Zn3Fe2Se6O18 (space group P21/c) was studied in r²SCAN+U, where its field gradient Vzz (Fe) equals 2.67 ×10²¹ V/m² and its field gradient's asymmetry (Fe) equals 0.38.
The 99Ru Mössbauer spectrum of RuNb5Ta4 (space group P4/mmm) was studied in r²SCAN, where its isomer shift against Ru metal (Ru) equals -0.03 mm/s, its quadrupole coupling (Ru) equals -0.57 mm/s, its field gradient Vzz (Ru) equals -7.34 ×10²¹ V/m² and its field gradient's asymmetry (Ru) equals 0.00.